Computed values

AlB2-type YB2 (P6/mmm), Ca substituting for Y, 1 in 8 by TM => mean density of states in a window of roughly ±0.4 eV centred on EF 0.329 states/eV per atom
Ca3Zn9InGa2 (No. 42) by optB88-vdW (remark: doubtful: it includes the strain energy of another functional's geometry) => ΔE_mix vs. I4mm CaZn3Ga and I4mm CaZn3In -1.803 meV atom⁻¹
NaYTl2Cl6 (No. 148), (11-20) face, 15.0 Å slab by DFT (r2SCAN) => E_vac − E_CBM 3.09 eV
Mg6IrZn (No. 139) by SCAN (remark: doubtful: it includes the strain energy of another functional's geometry) => formation energy from the elements -0.20 eV per atom
Pt3PdCo2Si6 (No. 25) by DFT (PBEsol) => formation energy from the elements -0.61 eV per atom
Pd3Ni7 (No. 12), (100) face, 6.4 Å slab by DFT (r2SCAN) => net spin moment 0.73 μB per atom
SnPt7Al4 (No. 8), middle one of the dopant pairs by DFT (PBEsol) => mean density of states in a window of roughly ±0.4 eV centred on EF 0.327 states/eV per atom
MgCd2Zn3S6 (P31m), (10-10) surface, 5.9 Å film by DFT (PBEsol) => E_surf 0.43 J/m²
calcium titanate (No. 74), neutral oxygen vacancy (V_O) (4-fold site), 40-atom cell, μi = μi(pure element) by SCAN+rVV10 (remark: doubtful: it includes the strain energy of another functional's geometry) => energy of formation 6.31 eV
CuSn2 (Fm-3m) by DFT (r2SCAN) (remark: doubtful) => mean density of states in a window of roughly ±0.2 eV centred on EF 0.473 states/eV per atom, ⟨vF⟩ 11.12 10⁵ m/s
Tl2PtCl4Br2 (No. 139) by DFT-LDA => calculated maximum gap around the Fermi energy 1.138 eV, calculated occupied-unoccupied gap 1.138 eV
ordered Sn0.5Ge0.5Se (No. 11), free-standing 2D crystal, 2 layers thick by rVV10 => E_vac − E_CBM 3.73 eV
HfCoPt2 (I4/mmm), (100) surface, 3.9 Å film by hybrid DFT (HSE06) (remark: doubtful: it includes the strain energy of another functional's geometry) => E_surf 2.42 J/m²
In4P3As (Pmm2), neutral In vacancy (next to 4 P), 32-atom cell by DFT (r2SCAN) => average displacement of first-nearest-neighbor atoms away from the defect site -0.068 Å, largest host-atom relaxation distance 0.213 Å
Sc3PdO, (100)-oriented film, film thickness ~9 Å, plane indexed on the ordered lattice by DFT (PBEsol) => mean density of states in a window of roughly ±0.2 eV centred on EF 0.945 states/eV per atom
Cu2HgSnS2Te2 (C2), neutral Hg vacancy, 32-atom cell, from the pure elements by DFT (PBEsol) => energy of formation 0.93 eV
chalcopyrite copper indium sulfide (No. 122), substitutional palladium impurity at the indium site (Pd_In), 1 of 8 replaced by DFT (r2SCAN) (remark: doubtful) => substitution energy 1.81 eV
Mg2HgZnS4 (No. 156), substitutional indium impurity at the mercury site (In_Hg), 1 of 4 replaced by hybrid DFT (HSE06) => calculated maximum gap around the Fermi energy 2.205 eV, calculated occupied-unoccupied gap 0.000 eV
Sc2InAlN4 (No. 99), (110) face, 11.1 Å slab by rev-vdW-DF2 => ionisation energy 4.21 eV
LaCoC2 (No. 38), (110) face, 11.8 Å slab by DFT (r2SCAN) => E_surf 1.36 J/m²
RhAu8 (I4/mmm) by DFT (r2SCAN) => cell volume per atom 17.1 Å3/atom
Cu2Ga2Se3Te (C2), Hg substituting for Ga, 1 in 8 by DFT (r2SCAN) => lattice parameter a 12.78 Å, unit cell dimension b 5.713 Å, lattice parameter c 5.721 Å, avg. dopant–NN distance (4 neighbors) 2.670 Å, relative change in volume per atom 1.284 %
ZnCd5Se3TeS2 (No. 6) by PET-MAD-S 1.6 (machine-learned potential) => cell volume per atom 27.4 Å3/atom
CaLaCo4Ge4 (No. 123) by PET-OMat-S (machine-learned potential) => lowest optical phonon frequency at Γ (imaginary shown as negative) 82.98 1/cm
TiMoAl2 (No. 44) by mBEEF (remark: doubtful: it includes the strain energy of another functional's geometry) => formation energy from the elements -0.29 eV per atom
Hf2Pt2S3Se5, free-standing 2D crystal by HISS (remark: doubtful) => ionisation energy 6.32 eV
Ti3InO (No. 63), neutral indium vacancy (V_In), 30-atom cell, μi = μi(pure element) by hybrid DFT (HSE06) (remark: doubtful: it includes the strain energy of another functional's geometry) => energy of formation 2.64 eV
Ca3IrSn3 (C2/m) by DFT (PBEsol) => lowest optical phonon frequency at Γ (imaginary shown as negative) 47.10 1/cm
V2CdBr6, neutral bromine vacancy (Vac_Br) (next to 3 V) in a sheet, 27-atom simulation cell by DFT (r2SCAN) (remark: not the ground state) => height difference Δz between the highest and lowest atoms 3.117 Å, average displacement of first-nearest-neighbor atoms away from the defect site -0.006 Å, largest host-atom relaxation distance 0.092 Å
TiTa2 (No. 139), (110) face, 9.3 Å slab by hybrid DFT (HSE06) => calculated Eg 0.00 eV
InAl4P2As3 (No. 119), substitutional cadmium impurity at the indium site (Cd_In), 1 of 5 replaced by SevenNet-0 (machine-learned potential) => substitution energy 0.18 eV
Ag4InBi (No. 216), neutral silver antisite on the indium site (Ag_In), 24-atom cell, μi = μi(pure element) by WC (remark: doubtful: it includes the strain energy of another functional's geometry) => energy of formation 0.71 eV